Formula & Space group & Case & Functional & Result \\
\hline
hexagonal Mn3Ge & P63/mmc & - & r2SCAN & cell volume per atom 13.7 Å³/atom \\
rhombohedral Li6YBi2Sb & R3m & - & HSE06+D3 & total magnetic moment per atom 0.00 μ_B/atom \\
orthorhombic Li2ZnAl2(CN2)5 & C222 & - & a fit to the RPA's screening (on r2SCAN's bands) & screening wave vector 1.29 Å⁻¹ \\
rhombohedral SrSnSe2 & R-3m & - & r2SCAN & cell volume per atom 29.5 Å³/atom \\
trigonal WSeS & P-3m1 & - & r2SCAN+D4 & E_f -0.76 eV/atom \\
CaNi2O4 & P21/m & (101) surface & r2SCAN & surface energy γ 0.95 J m-2 \\
MgSb2 & Immm & (101) surface & r2SCAN+rVV10 & surface energy γ 0.41 J m-2 \\
Cs4NbInP4 & I222 & temperature: 300 & r2SCAN & κL,c(300 K) from DFT (r2SCAN) + phonon BTE 0.95 W/(m K) \\
monoclinic La2Be2O5 & C2/c & - & r2SCAN & E_f -3.36 eV/atom \\
MgSn6O12 & R-3 & - & r2SCAN & transparency bandwidth above the lowest plasmon energy 2.84 eV; spectral bandwidth of optical hyperbolicity 0.01 eV; CIELAB chroma C*ab 18; L* value 21; CIELAB a* 9; CIELAB b* -16 \\
rhombohedral InSi8P & R3m & - & HSE06 & E_f -0.03 eV/atom \\
rhombohedral AlGe8As & R3m & - & HSE06 & computed energy gap 0.74 eV \\
CuBe2BS4 & I-4 & - & r2SCAN & E_f -0.80 eV/atom \\
monoclinic Sn4Ge4SeS7 & P21 & - & rev-vdW-DF2 & E_f -0.42 eV/atom \\
cubic CsCuTeSe3 & P213 & - & r2SCAN & bulk modulus B0 10 GPa \\
cubic Zr3NbNi2 & Fd-3m & spin-orbit: if heavy & r2SCAN with the coupling to phonons & r2SCAN electronic specific heat coefficient γ, including any spin-orbit correction 39.58 mJ/(mol K²) \\
orthorhombic ordered SnTe0.5Se0.5 & Pmc21 & temperature: 900, bands: hse06, carriers: electrons, doping: 19 & r2SCAN's bands fitted to HSE06's (without spin-orbit coupling) & HSE06 band gap of the band structure used 0.82 eV \\
tetragonal HgBeSe2 & I-42d & - & HSE06 & computed direct band gap 1.90 eV; computed band gap with SOC 1.80 eV \\
trigonal SrCaIn4As4 & P-3m1 & - & r2SCAN & E_f -0.79 eV/atom \\
orthorhombic BaCdZnAs2 & Pnma & - & HSE06+D3 & computed energy gap 1.01 eV \\
Cu2MgSiSe4 & Pmn21 & (110) surface & r2SCAN & surface energy γ 0.29 J m-2 \\
NiPt7Si4 & P-42m & - & r2SCAN & total magnetic moment per atom 0.00 μ_B/atom \\
trigonal HgWS2 & P-3m1 & - & r2SCAN+rVV10 & E_f -0.67 eV/atom \\
K6ZnGa4Ge17Si12 & F-43m & temperature: 300 & Boltzmann equation in PET-MAD, on a structure that the potential relaxed and DFT didn't & coherence (tunnelling) conductivity normalised to total κL at 300 K (BTE, MLIP force constants) 26.11 %; proportion of heat-carrying phonon scattering due to 4-phonon interactions at 300 K (Peierls-Boltzmann equation, machine-learning force field) 6.4 %; phonon MFP at 50% of cumulative κL at 300 K from the Boltzmann transport equation with an MLIP 6.3 nm; aa component of the lattice thermal conductivity tensor at 300 K (phonon Boltzmann equation, ML interatomic potential) 0.76 W/(m K); κL along b at 300 K (BTE, MLIP) 0.76 W/(m K); c-axis κ_lat at 300 K from Boltzmann transport with a machine-learned force field 0.76 W/(m K) \\
tetragonal Tl2CdSiTe4 & I-42m & temperature: 600, bands: hse06, carriers: electrons, doping: 19 & phonons at Γ and the response to a field (r2SCAN) & static relative permittivity supplied to AMSET 27.5; effective polar optical phonon energy ħω_po 8 meV \\
orthorhombic Mg4HfN4 & Cmcm & - & r2SCAN & DOS effective mass of electrons mde 0.31 m₀; density of states effective mass of holes mdh 4.50 m₀; minimum CB to CB+1 separation ΔE_min around the CBM 1.67 eV; smallest principal value of the conduction-band effective mass tensor 0.26 m₀; m*e along the heaviest axis 0.34 m₀; energy of the lowest opposite-spin conduction state above the conduction band minimum 0.00 eV \\
Pm3Pd20P6 & Fm-3m & - & r2SCAN, Reuss's bound at 300 K & Reuss bulk modulus KR at 300 K (r2SCAN) 150.9 GPa \\
orthorhombic YGaH2 & Cmcm & - & r2SCAN+rVV10 & cell volume per atom 11.9 Å³/atom \\
rhombohedral Cu4Co3RhO8 & R-3m & - & Meep, on r2SCAN+U with the gap of HSE06 & extinction ratio of the wire-grid polariser at a wavelength of 248 nm 39.4 dB; WGP transmission T (λ = 248 nm) 37 % \\
hexagonal CuAl4O8H3 & P-6m2 & - & r2SCAN & E_compound − E_competing phases 26 meV/atom \\
hexagonal Hf2B2C & P63/mmc & - & r2SCAN & E_f -1.04 eV/atom \\
rhombohedral Hg4Fe2In3Cr3O16 & R-3m & temperature: 300 & Boltzmann equation in r2SCAN+U & mean phonon Γ/ω at 300 K (r2SCAN+U BTE) 2.12 %; off-diagonal share of the phonon thermal conductivity at 300 K in an r2SCAN+U BTE calculation 15.65 % \\